Calculated properties

nickel in Fm-3m, no. 225, isolated 2.94 nm thick (100) slab, decomposed using atomic-sphere projections, conduction along [011] at 300 K, film of 17 atomic planes; PBEsol; G_layer/G_total (ballistic, layer 1 from the top): 5.7 %; G_layer/G_total (ballistic, layer 2 from the top): 5.6 %; G_layer/G_total (ballistic, layer 3 from the top): 5.7 %; G_layer/G_total (ballistic, layer 4 from the top): 6.1 %; G_layer/G_total (ballistic, layer 5 from the top): 6.0 %; G_layer/G_total (ballistic, layer 6 from the top): 5.9 %
tantalum monophosphide in I4_1md, no. 109, isolated 0.57 nm thick (001) slab, 4-atomic-layer film with inequivalent surfaces, ordered N overlayer (9 atoms nm⁻²) on the Ta-terminated top side, at 300 K, current parallel to the less conductive in-plane <100> axis, atomic-sphere projection; r²SCAN; fraction of the ballistic conductance carried by the adsorbed N atoms: 15.7 %; ballistic conductance projected onto layer 1 from the top (Ta), normalised to the total: 23.7 %; ballistic conductance projected onto layer 2 from the top (P), normalised to the total: 9.8 %; ballistic conductance projected onto layer 3 from the top (Ta), normalised to the total: 32.5 %; ballistic conductance projected onto layer 4 from the top (P), normalised to the total: 18.3 %